Task: estimate the r²SCAN with spin–orbit coupling result for OsScGe in P-62m, #189 (r2SCAN structure).
Answer: mean Fermi velocity v_F 4.70 ×10⁵ m/s

Q: What does r²SCAN with spin–orbit coupling give for BiPd in P6₃/mmc, #194 (r2SCAN structure)?
A: The mean Fermi velocity v_F is 8.98 ×10⁵ m/s.